[r²SCAN] Ba-Au-Sn compound Ba3Au4Sn2 (space group C2/m): μ_0M = 0.014 T, spin polarization at E_F = -35 %
[r2SCAN+rVV10] K2NaCu2Cl6 (space group C2/m): μ_0M = 0.041 T, spin polarization at E_F = -100 %
[r²SCAN] Fe5Pd6Cu (space group Immm): μ_0M = 1.28 T, spin polarization at E_F = -53 %
[r²SCAN] V12Cr (space group R-3m): μ_0M = 0.017 T, spin polarization at E_F = 20 %